DFT results

Q: What does r²SCAN give for Na2O6RuSb [R-3]?
A: The shear modulus is 40 GPa and the Young's modulus is 105 GPa.

Task: estimate the r2SCAN+U result for Fe5Mg3Mo4O16 [P-1].
Answer: shear modulus 68 GPa and Young's modulus 181 GPa

Task: estimate the r2SCAN+U result for MgO10Ti5 [P21].
Answer: shear modulus 75 GPa and Young's modulus 197 GPa

Task: estimate the r2SCAN+rVV10 result for LaMnAsTe [Pmmn].
Answer: shear modulus 30 GPa and Young's modulus 77 GPa